Computed values

## In$_2$PSb (space group #122), (110) surface, 6.6 Å film
PBEsol results
γ$_{surf}$: 0.57 J/m2

## InZn$_2$Y$_8$ (space group #12), (110) surface, 14.4 Å film
optPBE-vdW results
remark: doubtful: it includes the strain energy of another functional's geometry
γ$_{surf}$: 1.11 J/m2

## Bi$_2$ZnF$_{12}$, oxygen replacing fluorine (site 2 of 6) in a sheet, 2.78% O
PBEsol results
electron affinity χ: 9.00 eV

## Cu$_2$Ba$_2$O$_3$, (100)-oriented film, about 13 Å thick (on the ordered crystal's own axes), with Sr for the outermost Ba
rev-vdW-DF2 results
electron affinity χ: 2.48 eV

## AlAg$_4$Au (space group #65), (010) surface, 12.5 Å film
r2SCAN results
γ$_{surf}$: 1.10 J/m2

## Pd$_8$Ru (space group #139)
r2SCAN results
D(E) averaged from about 0.4 eV below to about 0.4 eV above E$_F$: 0.959 states/eV per atom
electron spin polarization in an energy window around E$_F$: -20.89 %
largest local magnetic moment (spin contribution): 2.456 μ_B

## TiP (space group #109)
PBEsol+DMFT results
largest lasting magnetic moment of any d shell in the paramagnetic regime: 0.235 μ_B
max. instantaneous d moment: 1.611 μ_B
quasiparticle mass enhancement factor m*/m$_b$: 1.218

## InNi$_6$V (space group #123), neutral nickel antisite on the vanadium site, 32-atom cell, from the pure elements
PET-OMat-S (machine-learned potential) results
formation enthalpy: 1.46 eV

## CoIrMn$_6$ (space group #187)
optB88-vdW results
D(E) averaged from about 0.4 eV below to about 0.4 eV above E$_F$: 1.129 states/eV per atom

## Al$_3$AgSc$_3$Ge$_2$ (space group #157), neutral scandium antisite on the aluminum site, 27-atom cell
SOGGA results
D(E) averaged from about 0.4 eV below to about 0.4 eV above E$_F$: 0.578 states/eV per atom

## Sr2GeAs2 (space group P21/c)
HSE06 results
50th-percentile optical transition energy: 3.666 eV

## OsRuSrO$_6$ (space group #149)
SevenNet-l3i5 (machine-learned potential) results
incompressibility: 85 GPa

## Ag$_2$BaSiS$_2$Te$_2$ (space group #5), (100) surface, 17.8 Å film
PBEsol results
remark: doubtful: the cells may differ in a second way, such as a distortion that only some of them made, so their differences needn't come from the stated change
calculated E$_g$: 0.93 eV

## CrBaO$_4$ (space group #63), (001) surface, 15.9 Å film
HSE06 results
⟨d$_{NN}$⟩: 1.803 Å
geometric slab thickness excluding atomic radii: 14.54 Å
minimum interatomic distance: 1.609 Å

## Al$_6$CuCo$_5$ (space group #65), (010) surface, 18.2 Å film
LDA results
magnetic moment: 0.00 μB/atom

## InMnF3 (space group Ama2), (100) surface, 8.1 Å film
HSE06 results
remark: not the ground state
largest local magnetic moment (spin contribution): 4.338 μ_B

## Mg3Cu8In (space group P3m1), Ca substituting for Mg (next to 12 Cu, 1 In and 3 Mg), 1 in 9
PBEsol results
substitution energy: 0.06 eV

## Mg3ZnO4 (space group C2/c), In substituting for Mg (site 2 of 2), 1 in 12
r2SCAN+D3(BJ)-ATM results
remark: doubtful: it includes the strain energy of another functional's geometry
substitution energy: 5.63 eV

## Al$_6$Ni$_3$Co$_2$Rh (space group #38)
HSE06 results
D(E) averaged from about 0.4 eV below to about 0.4 eV above E$_F$: 0.267 states/eV per atom

## AlCo$_2$Fe$_2$ (space group #166), (10$\bar{1}$1) surface, 9.9 Å film
PBEsol results
magnetic moment: 1.57 μB/atom

## AlGa$_3$P$_3$As (space group #25), neutral arsenic antisite on the phosphorus site (site 4 of 6), 32-atom cell, from the pure elements
SevenNet-l3i5 (machine-learned potential) results
formation enthalpy: 0.24 eV

## MnAg$_3$P$_2$O$_8$ (space group #2), neutral silver vacancy (5-fold site), 42-atom cell
HSE06 results
average displacement of first-nearest-neighbor atoms away from the defect site: 0.181 Å
max. displacement of host atoms: 0.377 Å

## GaRh$_3$CaGe (space group #187), neutral calcium vacancy, 36-atom cell
PBEsol results
D(E) averaged from about 0.4 eV below to about 0.4 eV above E$_F$: 0.548 states/eV per atom

## Hf$_4$MgN$_5$ (space group #87), neutral hafnium vacancy, 30-atom cell
PBEsol results
D(E) averaged from about 0.4 eV below to about 0.4 eV above E$_F$: 0.171 states/eV per atom